Calculated properties

PET-MAD-S 1.6 (machine-learned potential) predicts that Cu2In2STeSe2 [C2] has a volume of 25 Å³/atom.